Calculated properties

At the BEEF-vdW level, the Sn_Al defect (site 1 of 3) in Al4Pt3IrY2 in P-4m2 (site fraction 1/16) (remark: doubtful: it includes the strain energy of another functional's geometry) shows a substitutional energy of 1.0 eV.